NiPtSi(11-21) in P-62m, no. 189 | RPBE | adsorption energy of C by RPBE: 2.60 eV
Rh₄As₂P₃Te₃(10-11) in R3, no. 146 | RPBE | adsorption energy of C by RPBE: 3.62 eV | adsorption energy of CH3 by RPBE: 0.05 eV | adsorption energy of C less that of CH3 by RPBE: 3.57 eV
ThCuAu₂(100) in Pmmn, no. 59 | RPBE | adsorption energy of C by RPBE: 2.41 eV | adsorption energy of CO by RPBE: -1.13 eV | adsorption energy of C less that of CO by RPBE: 3.54 eV
Ni₃₁Ge₆Si₆(0001) in P3, no. 143 | RPBE | adsorption energy of C by RPBE: 1.35 eV | adsorption energy of O by RPBE: 0.38 eV | adsorption energy of C less that of O by RPBE: 0.97 eV